SnSi3O8 (C2/m), uniaxially strained by -3% along [010]
functional: DFT (PBEsol)
strain energy E_s: 13.49 meV/atom
longitudinal stress in uniaxial tension (+) or compression (−): -16.31 GPa

Ba3Ti2SnO9 (Cmmm), (010) plane strained biaxially by +1.5%
functional: rigid-ion Morse (force field)
strain energy E_s: 5.987 meV/atom
avg. in-plane stress (+ = tension): 4.727 GPa

LiTaO3 (R-3c), (0001) plane strained biaxially by +1.5%
functional: PET-OMat-S+D3(BJ) (machine-learned potential)
strain energy E_s: 4.071 meV/atom
avg. in-plane stress (+ = tension): 3.966 GPa

TiMoN2 (P-6m2), (0001) plane strained biaxially by -1%
functional: PET-MAD-S 1.6 (machine-learned potential)
strain energy E_s: 1.262 meV/atom
avg. in-plane stress (+ = tension): -2.059 GPa

greenockite (CdS), uniaxially strained by -0.8% along [11-20]
functional: SevenNet-l3i5 (machine-learned potential)
strain energy E_s: 0.223 meV/atom
longitudinal stress in uniaxial tension (+) or compression (−): -0.340 GPa

CsCuCl3 (C2221), +1% biaxial strain in the (001) plane
functional: BLYP+D3
strain energy E_s: 0.856 meV/atom
avg. in-plane stress (+ = tension): 0.465 GPa

PdAgCu2 (P4/mmm), (001) plane strained biaxially by +1.5%
functional: EAM (force field)
strain energy E_s: 0.611 meV/atom
avg. in-plane stress (+ = tension): 0.407 GPa

HfZrO4 (P21/c), (001) plane strained biaxially by +1.5%
functional: DFT (PBEsol)
strain energy E_s: 5.635 meV/atom
avg. in-plane stress (+ = tension): 4.877 GPa

Zr3Ta5C8 (R-3m), uniaxially strained by +1.6% along [0001]
functional: MACE-MPA-0 (machine-learned potential)
strain energy E_s: 4.592 meV/atom
longitudinal stress in uniaxial tension (+) or compression (−): 7.779 GPa

CoNiSi4 (P4/mmm), (001) plane strained biaxially by +1%
functional: GFN1-xTB (tight binding)
strain energy E_s: 1.058 meV/atom
avg. in-plane stress (+ = tension): 1.205 GPa

zinc-blende GaAs (F-43m), (110) plane strained biaxially by +1.5%
functional: DFT (PBE)
strain energy E_s: 4.053 meV/atom
avg. in-plane stress (+ = tension): 1.886 GPa

La3Al3N2O6 (Cm), uniaxially strained by -1.2% along [001]
functional: PET-OMat-S (machine-learned potential)
strain energy E_s: 1.024 meV/atom
longitudinal stress in uniaxial tension (+) or compression (−): -1.834 GPa

rock-salt SiC, uniaxially strained by +3.6% along [111]
functional: DFT (PBE)
remark: doubtful
strain energy E_s: 21.12 meV/atom

Li2Sn2O5 (Ccc2), uniaxial strain ∥ [010]: +1.5%, transverse dimensions constant
functional: MACE-MPA-0 (machine-learned potential)
strain energy E_s: 0.972 meV/atom
longitudinal stress in uniaxial tension (+) or compression (−): 1.333 GPa

LaY2ScO6 (R3), uniaxially strained by -2% along [11-20]
functional: DFT-LDA
strain energy E_s: 3.311 meV/atom
longitudinal stress in uniaxial tension (+) or compression (−): -3.830 GPa

Fe2SSe, sheet, -1.5% uniaxial strain along a shortest lattice vector
functional: PET-OMat-S+D3(BJ) (machine-learned potential)
strain energy E_s: 1.079 meV/atom
σ_2D (uniaxial, tensile positive): -0.701 N/m

InGaSe2 (R3m), uniaxially strained by +3% along [1-100]
functional: rev-vdW-DF2
strain energy E_s: 4.494 meV/atom
longitudinal stress in uniaxial tension (+) or compression (−): 1.776 GPa

Mg4VN4 (P-43m), (001) plane strained biaxially by -1.2%
functional: MACE-MPA-0 (machine-learned potential)
strain energy E_s: 3.142 meV/atom
avg. in-plane stress (+ = tension): -3.466 GPa

Sn3Se4Te2 (P-3m1), (0001) plane strained biaxially by +1%
functional: PBE+D3(BJ)
strain energy E_s: 1.363 meV/atom
avg. in-plane stress (+ = tension): 0.723 GPa

K2HgO2 (I4/mmm), uniaxially strained by +0.5% along [110]
functional: PET-OMat-S (machine-learned potential)
strain energy E_s: 0.061 meV/atom
longitudinal stress in uniaxial tension (+) or compression (−): 0.172 GPa

CaF2 (Fm-3m), -2.4% biaxial strain in the (001) plane
functional: rev-vdW-DF2
strain energy E_s: 8.959 meV/atom
avg. in-plane stress (+ = tension): -4.644 GPa

Ag4AlVO6 (F222), uniaxially strained by +2% along [010]
functional: PET-OMat-S (machine-learned potential)
strain energy E_s: 0.643 meV/atom
longitudinal stress in uniaxial tension (+) or compression (−): 0.916 GPa

Si6GeSn5 (Cm), +2.25% [010]/[001] shear strain
functional: PBE+D3(BJ)
strain energy E_s: 0.904 meV/atom
shear stress: 0.456 GPa

Sc3In2N5 (C2/m), uniaxially strained by +1% along [001]
functional: MACE-MPA-0 (machine-learned potential)
strain energy E_s: 1.063 meV/atom
longitudinal stress in uniaxial tension (+) or compression (−): 2.833 GPa